crystal; space group; theory; result
Tm2Co2Al; Immm; r2SCAN; volume 17.8 Å³/atom
monoclinic Tl3Sc2USe6; C2/m; r²SCAN+rVV10; sizes of spin moments (with spin-orbit coupling, U) 2.37 μB
Y2RhSi2; C2/m; r2SCAN; elastic constant (C46) -0.7 GPa
cubic Tl2MnVF6; Fm-3m; r²SCAN+U; "electron density of states mass 0.77 m_e; effective density of conduction states at 300 K 1.7e+19 per cm³; distance to the next conduction band of its spin 1.21 eV; distance to the conduction bottom of the other spin 0.03 eV; hole mass 33 m_e; hole density of states mass 32 m_e"